Computed values

r²SCAN run on monoclinic HfO2 in P21/c, Ca on Hf's site next to Sn on Hf's site, charge -2 finished: O QTAIM charge (single atom, 3.1 Å from the defect centre, higher-valued of 2 site types there) = -1.28 e, Bader partial charge q on one hafnium atom lying 3.1 Å from the defect center = 2.64 e, mean Bader charge on 2 O atoms at 3.2 Å from the defect centre = -1.35 e, Bader partial charge q on one oxygen atom lying 3.6 Å from the defect center = -1.34 e, Bader partial charge q on one oxygen atom lying 3.9 Å from the defect center = -1.35 e, Bader partial charge q on one oxygen atom lying 4.0 Å from the defect center = -1.35 e